Simulation summary

## ZrSc₂N₃ (#71)
phonons alone in r2SCAN, at 300 K results
electron mean free path λ at 300 K (r2SCAN): 12.9 nm

## V5Al2C3 (R-3m)
r2SCAN with the coupling to phonons results
linear specific heat coefficient γel (r2SCAN, incl. any SOC correction): 14.46 mJ/(mol K²)

## Ni₂Ti (#227)
r2SCAN results
bulk modulus B: 199 GPa

## Al₂Ca₅Sb₆ (#55)
r2SCAN with the gap of HSE06, with independent particles results
largest principal value of the long-wavelength refractive index n∞: 3.60
WDD single-effective-oscillator energy Eo: 2.7 eV